First-principles data

crystal	method	remark	log10 of the thermal desorption rate constant k$_{des}$ in s⁻¹ at 200 °C	log10 of the thermal desorption rate constant k$_{des}$ in s⁻¹ at 300 °C	log10 of the thermal desorption rate constant k$_{des}$ in s⁻¹ at 400 °C
AlCpI2 adsorbed on Al-terminated Al3Ti(110)	detailed balance with unit sticking on optB88-vdW//rev-vdW-DF2	the same calculation in rev-vdW-DF2 missed its lab check on binding energies; some starts fell apart, so it may be short-lived	-7.3	-2.9	0.1
surface-bound HCl on (10$\bar{1}$1)-oriented hexagonal MoSi$_{2}$ with silicon termination	detailed balance with unit sticking on r2SCAN+rVV10//rev-vdW-DF2	the same calculation in rev-vdW-DF2 missed its lab check on binding energies; some starts fell apart, so it may be short-lived	11.5	11.8	12.1